Simulation summary

With B2GP-PLYP-D3(BJ)//ωB97X-D3(BJ), we obtain for the gas-phase dissociation MoO2H2 → Mo(O)H2 + O (remark: not checked against measurements) a bond dissociation energy at 0 K of 6.81 eV.
With r2SCAN+rVV10, we obtain for La-doped layered hexagonal Al0.67Sc0.33N (8.33% of cation sites, layers held flat) (epitaxially strained to the (0001) plane of the wurtzite phase at -1% biaxial strain, single Al28Sc16La4N48 SQS) (remark: not checked against measurements) a relative energy with respect to the wurtzite film of 367.6 meV per formula unit.
Calculations on a free-standing (001) film of 6 cation layers cut from polar orthorhombic (Pca21) ZrO2 (polar axis c, with 1 HF taken up on each face per 27 Å² cell, faces named by its polarization as cut) with r2SCAN+rVV10 (remark: not checked against measurements; the film left that phase as it relaxed, and what it became depends on the search; sensitive to the arrangement of H) yield an E_vac at the face with positive polarisation charge referenced to E_vac at the face with negative polarisation charge of -0.20 eV.
With rev-vdW-DF2, we obtain for a vacancy of Se beside a vacancy of Se across the layer in free-standing monolayer SnSe (puckered) (remark: one charge is never the lowest in HSE06 (negative U); such values missed their lab check) a (+/0) charge transition level above the VBM of 0.09 eV, a (+/0) charge transition level below the CBM of 0.92 eV and a vacuum-aligned ε(+1/0) of -4.45 eV.
With HISS, we obtain for F on O's site in amorphous InGaZnO4 (at an O site originally bonded to Ga at 1.92 Å, Zn at 2.00 Å, Ga at 2.11 Å, In at 2.25 Å) (remark: a learned potential made the glass; not checked against measurements; one site in one model) a (+/-) charge transition level below the CBM of -0.46 eV.
Calculations on the surface reaction cyclo[CH(O)CHCHCHCHCH](ads) → C6H6(ads) + O(ads) on Ir(111) with RPBE//rev-vdW-DF2 (remark: not checked against measurements) yield a reaction energy with each species adsorbed separately of -0.44 eV.
Calculations on a Zn atom (with a share of the trapped electrons; neighbours O at 1.88, 2.03 and 2.26 Å; nearest metal Zn at 2.45 Å; 1.56 Å from the defect) at an O vacancy (charge 0; the missing O was bonded to 1 In and 3 Zn; nearest metals Zn at 1.5 Å, Zn at 1.6 Å, In at 2.0 Å, Zn at 3.1 Å and Ga at 3.6 Å) in amorphous oxide with a metal composition of In:Ga:Zn = 2:1:2 with LAK on r2SCAN geometries (remark: such values missed their lab check; a learned potential made the glass; the sign means little, as η is near 1) yield a ⁶⁷Zn quadrupole coupling constant (C_Q) of -28.9 MHz and a quadrupolar asymmetry of 0.90.
Calculations on a shorted capacitor of tetragonal (P4mm) BaTiO3 (001) between TiC(001) electrodes (16 cation planes thick, ending in TiO2 below and BaO above, rock-salt TiC strained to fit the film, abrupt single-domain model, polarized toward the top interface) with r2SCAN+rVV10 (remark: not checked against measurements) yield a mean bulk cation–anion polar displacement along the out-of-plane direction of 0.14 Å.
Calculations on Cl migration by the vacancy mechanism in α-Al2O3 (space group R-3c) (path: the lowest for long-range travel, on O's site, paired with a vacancy of O, charge +3) with HSE06 hybrid DFT (remark: a rival form or path lies close; the pair may not be bound; not checked against measurements) yield a volume of migration, defined as +∂E_m/∂p of 4.4 Å^3, a slope of migration energy vs. tensile biaxial strain in the (001) plane of -294 meV/%, a minimum strain derivative of the migration barrier over orientations, uniaxial stress along [100] (tensile strain positive) of -112 meV/% and a highest change in migration barrier per unit tensile strain over all orientations, uniaxial stress along [100] of -91 meV/%.
With r2SCAN meta-GGA, we obtain for an O atom (bonded to 3 Ga and 1 Zn; 2.90 Å from the defect) at an O vacancy (charge +2; the missing O was bonded to 1 Ga and 3 Zn; nearest metals Zn at 1.9 Å, Zn at 2.4 Å, Ga at 2.8 Å, Zn at 3.0 Å and Zn at 3.1 Å) in amorphous oxide with a metal composition of In:Ga:Zn = 1:3:6 (remark: not checked against measurements; a learned potential made the glass; without the cell's charged background, about 0.2 eV higher per unit of positive charge; with the core hole its sign may differ) an initial-state O 1s core-level binding energy shift relative to the O average in the defect-free film of 0.60 eV and an initial-state chemical shift of the O 1s XPS binding energy from the same atom's defect-free value of -0.18 eV.
With transition-state theory on r2SCAN+rVV10, we obtain for tetrakis(dimethylamido)hafnium adsorbed on a full inhibitor layer of pyridine (bound by pyridine → C5H4N* + ½ H2; 4.6 per nm²), less one molecule per cell, on bare Mo(110) (1.54 nm² cell) (remark: not checked against measurements; with estimated vibrations) a log10 k_des (k_des in s⁻¹) for desorption of the intact molecule at 150 °C of 11.8.
Calculations on gaseous ZnHCl with ωB97X-D3(BJ) yield a molecular dipole moment of 1.77 D.
With scalar-relativistic r2SCAN, we obtain for an isolated neutral Mg–Sn atom pair (spin treatment: unrestricted, state: lowest found) a number of unpaired electrons (n_α − n_β) at r = 1.2 Å of 2, a number of unpaired electrons (n_α − n_β) at r = 1.3 Å of 2, a number of unpaired electrons (n_α − n_β) at r = 1.4 Å of 2, a number of unpaired electrons (n_α − n_β) at r = 1.5 Å of 2, a number of unpaired electrons (n_α − n_β) at r = 1.6 Å of 2 and a number of unpaired electrons (n_α − n_β) at r = 1.8 Å of 2.
Calculations on one H atom on free-standing graphene with a six-atom hole (one ring) (at its landing site) with rev-vdW-DF2 on r2SCAN+rVV10 geometries yield a total magnetization of 1 μB, a size of the largest atomic moment that opposes the main one (in its PAW sphere) of 0.51 μB and a size of the largest atomic moment (in its PAW sphere) of 0.52 μB.
With r2SCAN meta-GGA, we obtain for an O atom (bonded to 1 In and 2 Ga at 1.83 to 2.13 Å) in amorphous In-Ga-Zn oxide (In:Ga:Zn = 2:1:1) (defect-free, quenched sample 6) (remark: such values missed their lab check; a learned potential made the glass) a C_Q(¹⁷O) of 5.20 MHz and a quadrupolar asymmetry of 0.54.
With B3LYP-D4/C-PCM, we obtain for the first transition state in the aqueous oxidation of the Si-Si bond of Si(OH)3-SiH3 (a cluster model of silicon) by H2O2 (3 further explicit waters, etchant at 1 mol/L, multistep oxidation; at this point: Si-O forms and H transfer) a distance between the central Si and the leaving Si of 2.352 Å, a magnitude of the imaginary wavenumber of 324 cm^-1, a d(Si–O) of the forming bond of 1.973 Å and an angle between the forming bond and the leaving-group bond of 88 degrees.